Calculated properties

## CaBi6V4O20 in P-1, Si on V's site, site 2i at 0.34 0.38 0.25
r²SCAN with HSE06 band edges results
remark: further charges may be stable
unpaired electrons (charge 0): 1
unpaired electrons (charge -1): 0.00

## SrBi2O4 in C2/m, Cl on O's site, site 4i at 0.21 0 0.85
r²SCAN+rVV10 with HSE06 band edges results
remark: further charges may be stable
zero phonon line (hole capture at charge -1): 3.00 eV
relaxation energy (hole capture at charge -1): 0.87 eV
mean phonon energy (hole capture at charge -1): 28 meV
lower bound on the Huang Rhys factor (hole capture at charge -1): 31.4
classical barrier to nonradiative capture (hole capture at charge -1): 1.30 eV
emission peak if radiative (hole capture at charge -1): 2.13 eV

## ordered Hf0.5Zr0.5O2 in Cmmm, aluminum dopant on a zirconium site (Al_Zr)
r²SCAN with HSE06 band edges results
transition level above valence band (0/-1): 0.99 eV
transition level below conduction band (0/-1): 4.30 eV

## HfO2 in Pca21, Mg on Hf's site next to Ta on Hf's site
DFT-r2SCAN results
remark: the host may rearrange around Mg_Hf–Ta_Hf(+2); the host may rearrange around Mg_Hf–Ta_Hf(+1); a lower state of Mg_Hf–Ta_Hf(+2) may be missing
transition level above valence band (+2/+1): -0.06 eV

## Mg2Cd3Se5 in I-4m2, Al on Mg's site, in the growth that favours it most
r²SCAN+rVV10 with HSE06 band edges results
formation energy with Fermi level in mid gap: -0.54 eV

## NiSnBr6 in P-31c
r²SCAN+U+rVV10 results
nearest neighbours (Ni–Br): 2.56 Å
nearest neighbours (Sn–Br): 2.62 Å

## chalcopyrite Ga2AsP in I-42d, neutral P vacancy, P-rich
DFT-r2SCAN results
unrelaxed formation energy: 4.15 eV
change of net moment: 0.9 μB

## Cu2ZnGe0.125Sn0.875S4 in I-42m, random alloy
DFT-HSE06 results
gaps to the conduction edge at other points (zone-boundary point k = (0.5, 0.5, 0)): 1.60 eV